DFT results

Compound  System  Functional  Remark  Result
amorphous oxide with a metal composition of In:Ga:Zn = 1:3:2  Ga atom (bonded to 4 O; 3.88 Å from the defect) at an O vacancy (charge +2; the missing O was bonded to 1 In, 1 Ga and 2 Zn; nearest metals In at 2.4 Å, Zn at 2.5 Å, Zn at 2.8 Å, Ga at 3.0 Å and Ga at 3.3 Å)  LAK on r2SCAN geometries  such values missed their lab check; a learned potential made the glass  ⁷¹Ga C_Q 19.3 MHz
amorphous oxide with a metal composition of In:Ga:Zn = 1:2:1  Ga atom (bonded to 5 O at 1.83 to 2.08 Å), defect-free, quenched sample 1  HSE06 on r2SCAN geometries  such values missed their lab check; a learned potential made the glass  ⁷¹Ga C_Q -18.3 MHz
low-density a-InGaZnO4 (ρ = 5.24 g/cm³)  Ga atom (with a share of the trapped electrons; neighbours O at 1.88, 1.91 and 1.93 Å; nearest metal Zn at 2.51 Å; 1.46 Å from the defect) at an O vacancy (charge 0; the missing O was bonded to 1 In, 1 Ga and 1 Zn; nearest metals Ga at 1.5 Å, Zn at 1.7 Å, In at 2.3 Å, Zn at 3.0 Å and Zn at 3.2 Å)  HSE06 on r2SCAN geometries  such values missed their lab check; a learned potential made the glass; the structure isn't a minimum in HSE06  ⁷¹Ga C_Q 21.4 MHz; asymmetry parameter η of the electric field gradient tensor 0.52
amorphous Ga-Zn oxide (Ga:Zn = 5:1)  Ga atom (with a share of the trapped electrons; neighbours O at 1.86, 1.95 and 1.96 Å; H at 1.90 Å; nearest metal Ga at 2.48 Å; 1.52 Å from the defect) at an O vacancy holding one H (charge -1; as H on metal; the missing O was bonded to 3 Ga; nearest metals Ga at 1.5 Å, Ga at 1.7 Å, Ga at 2.1 Å, Ga at 3.2 Å and Ga at 3.4 Å)  LAK on r2SCAN geometries  such values missed their lab check; a learned potential made the glass; metals trap two of the electrons, and in HSE06 such forms are almost never as stable as charge +1; the sign means little, as η is near 1  ⁷¹Ga C_Q 24.0 MHz; asymmetry parameter η of the electric field gradient tensor 0.93